Computed values

## monoclinic HfO2 (P21/c), Sn on Hf's site next to W on Hf's site, charge 0, spin 1, about C1 symmetry, nucleus: O with 1 W at 2.04 Å, 1 Hf at 2.05 Å and 1 Sn at 2.10 Å, 2.04 Å from the atom with the most spin
DD-PBE0 on HSE06 geometries results
¹⁷O Fermi contact term: 1.67 MHz
axial component of the ¹⁷O hyperfine tensor, (A∥ − A_iso)/2: -4.15 MHz
¹⁷O nuclear quadrupole coupling e²Qq/h: 3.32 MHz
atomic spin population (Voronoi partitioning): 0.084 electrons

## α-Al2O3 (R-3c), O–Y complex (O_i–Y_Al), charge +1, spin 1/2, about C1 symmetry, nucleus: O with 3 Al at 1.82 to 1.95 Å and 1 Y at 2.08 Å, 2.38 Å from the atom with the most spin
DD-PBE0 on HSE06 geometries results
¹⁷O Fermi contact term: -6.25 MHz
axial component of the ¹⁷O hyperfine tensor, (A∥ − A_iso)/2: -4.38 MHz
¹⁷O nuclear quadrupole coupling e²Qq/h: 2.91 MHz
atomic spin population (Voronoi partitioning): 0.021 electrons

## monoclinic ZrO2 (P21/c), Ta on Zr's site next to Y on Zr's site, charge +1, spin 1/2, about C1 symmetry, nucleus: O with 3 Zr at 2.06 to 2.16 Å, 2.69 Å from the atom with the most spin
PBEsol on HSE06 geometries results
¹⁷O Fermi contact term: -2.64 MHz
axial component of the ¹⁷O hyperfine tensor, (A∥ − A_iso)/2: -9.54 MHz
¹⁷O nuclear quadrupole coupling e²Qq/h: -0.01 MHz
atomic spin population (Voronoi partitioning): 0.060 electrons